Pb2Ru2O7 pyrochlore, (111) surface; r²SCAN; surface energy γ: 0.8 J/m2
Sr3Ga2O6 (I4/mmm); HSE06 (on a learned potential's structures, which DFT didn't relax again where its forces were small, with any size correction from that potential's own relaxations, and in HSE06's lattice); HSE06 migration barrier of interstitial Cu along the lowest-energy path: 0.36 eV
Li6TlLa3Te8 (P-3m1); r2SCAN+rVV10; cell volume per atom: 31 A^3/atom
ordered CdGeAs0.5P1.5 (C2); the study of doping limits (r2SCAN, against HSE06's band edges); n-type doping limit below the conduction band minimum: -0.10 eV; lowest Fermi level attainable by p-type doping, referenced to the VBM: -0.09 eV